DFT results

compound, space group, method, remark, result
La₆Ti₂O₅S₈, P2₁/m, r2SCAN, -, electron occupation of the 5d subshell per lanthanum atom 1.5; band center ε_5d − E_VBM of occupied La states -3.10 eV; electron occupation of the 4f subshell per lanthanum atom 0.2; band center ε_4f − E_VBM of occupied La states -1.67 eV; electron occupation of the 3d subshell per titanium atom 2.1; band center ε_3d − E_VBM of occupied Ti states -3.93 eV
Sc3Al3C2O5, P63/mmc, r2SCAN, -, enthalpy of formation -2.55 eV atom⁻¹
Ag₂TeO₃, C2/m, r²SCAN+rVV10, -, mh* (DOS) 4.7 m_0; hole effective density of states (Nv) at 300 K 2.6e+20 cm⁻³; VB1–VB2 splitting 0.02 eV
AgPtF₆ (silver platinum fluoride), C2/c, r2SCAN, -, elastic shear modulus 11.3 GPa; elastic modulus 31.1 GPa; Poisson's ratio (μ) 0.37; volumetric mass density 6.41 g/cm3; hydrostatic bulk modulus 39.9 GPa; AU 4.3
ScTaNb₂C₄ (scandium tantalum niobium carbide), P2/m, r2SCAN, -, dip position in the reflection spectrum 630 nm; reflectance at the local minimum of the reflection spectrum 32 %
Na₂PO₂N, Cmc2₁, r2SCAN, -, enthalpy of formation -1.86 eV atom⁻¹
SrMgAl intermetallic, C2/m, r2SCAN, "metallic, and in good metals electrons carry most of the heat", K/μ 1.76; longitudinal speed of sound 4.61 km s⁻¹; transverse elastic wave velocity vt 2.62 km s⁻¹; average sound velocity 2.91 km s⁻¹; Debye temperature θD 282 K; amorphous limit of the lattice thermal conductivity 0.58 W/mK
Sc₆C₂Sb₃, I4/mmm, r2SCAN, -, shortest Sc–C bond length 2.10 Å; shortest Sc–Sb bond length 2.99 Å
FeInTeO₆, P4₂nm, r²SCAN+U shifted to the HSE06 gap, -, refractive index for 589 nm light polarised normal to the c axis 2.08; refractive index for 589 nm light polarised parallel to the c-axis 2.17
NbV4Fe5, P4/mmm, r2SCAN, -, small-sphere absorption in water over the 400–700 nm range 11 μm²/μm³; small-sphere absorption in water over the 700–1350 nm range 5.3 μm²/μm³
La₂Zn₄Al₃Sn intermetallic, P4̄m2, r2SCAN, -, electric field gradient Vzz at La 5.05 ×10²¹ V/m²; (Vxx − Vyy)/Vzz at the La site 0.56; magnitude of CQ(La) 25.2 MHz; frequency of the uppermost La NQR line 5.22 MHz; electric field gradient Vzz at Sn -11.6 ×10²¹ V/m²; (Vxx − Vyy)/Vzz at the Sn site 0.00
CsBiBeS₃ (cesium bismuth beryllium sulfide), P2₁/m, r²SCAN with spin–orbit coupling, -, valence-band spin splitting 0.00 meV; VB spin-splitting coefficient α 0.00 eV Å; conduction-band spin splitting 0.00 meV; k-linear conduction-band spin-splitting coefficient 0.00 eV Å
TiMo₂Sn intermetallic, Ama2, r2SCAN, -, average Bader volume of Ti 10.6 Å³; average Bader volume of Mo 18.0 Å³; average Bader volume of Sn 20.2 Å³
Si2N3H, Cmc21, r2SCAN, -, average Bader charge of Si 3.21 e; average Bader charge of N -2.28 e; average Bader charge of H 0.42 e
PbHgNpCl₆ (lead mercury neptunium chloride), P3̄1c, r²SCAN+rVV10, -, energy above the convex hull 178 meV/atom; E_coh 3.45 eV atom⁻¹; volumetric mass density 4.51 g/cm3; heat of formation with spin-orbit effects included -1.551 eV atom⁻¹
CaY₃In₄ intermetallic, R3̄m, r2SCAN, -, small-sphere absorption in water over the 400–700 nm range 14 μm²/μm³; small-sphere absorption in water over the 700–1350 nm range 4.5 μm²/μm³
Rb₂KInF₆ (rubidium potassium indium fluoride), I4/m, r2SCAN, -, volumetric mass density 3.90 g/cm3
CsK₂MgBr₅ (cesium potassium magnesium bromide), Immm, r²SCAN+rVV10, -, electric field gradient Vzz at Cs 4.34 ×10²¹ V/m²; (Vxx − Vyy)/Vzz at the Cs site 0.39; magnitude of CQ(Cs) 0.360 MHz; frequency of the uppermost Cs NQR line 0.076 MHz; electric field gradient Vzz at K -0.98 ×10²¹ V/m²; (Vxx − Vyy)/Vzz at the K site 0.30
Mo₃NiRh₄ intermetallic, I4/mmm, r2SCAN, -, reflectance at a wavelength of 450 nm 69 %; reflectance at a wavelength of 550 nm 68 %; reflectance at a wavelength of 633 nm 67 %; reflectance at a wavelength of 650 nm 67 %
FrSF₅, Pnma, r2SCAN, -, energy above the convex hull 0.0 meV/atom; volumetric mass density 4.18 g/cm3; heat of formation with spin-orbit effects included -2.117 eV atom⁻¹
Pd2Ag3Au2, C2/m, r2SCAN, -, average Bader volume of Pd 16.2 Å³; average Bader volume of Ag 15.5 Å³; average Bader volume of Au 18.6 Å³
Na₂RaFeV₂O₈, C2/m, r²SCAN+U, -, electron band mass 3.50 m_0
Y₂Ni₃AuSi₄ (yttrium nickel gold silicide), P4̄m2, r2SCAN, -, bulk modulus B 146 GPa
Zr4InC2, R-3m, r2SCAN, -, C11 282 GPa; C12 60.1 GPa; C13 56.9 GPa; C33 235 GPa; C44 46.5 GPa; C14 20.8 GPa